HSE06 gives the (110) surface of Cd2SSe [I-42d] (6.3 Å film) a mean nearest-neighbour distance of 2.515 angstrom, a slab thickness d between the centres of the outermost atoms of 4.704 angstrom and a minimum atomic pair distance r_min of 2.463 angstrom.

PBEsol predicts that the (110) facet of Co2CuAl2 intermetallic [I4/mmm] (d_slab = 4.0 Å) has a mean nearest-neighbour distance of 2.375 angstrom, a slab thickness d between the centres of the outermost atoms of 2.244 angstrom and a minimum atomic pair distance r_min of 2.231 angstrom.